DFT results

With DFT-HSE06, we obtain for nitrogen incorporated on the oxygen sublattice neighboring nitrogen incorporated on the oxygen sublattice in C-type yttrium oxide (+2 charge state, S = 1, near-C2 symmetry) (remark: such values missed their lab check; not corrected for spin contamination; values under 150 MHz may be the supercell's) a spin-spin dipolar zero-field splitting parameter D of 21122 MHz and a magnitude of the zero-field splitting parameter E (spin-spin contribution only) of 121 MHz.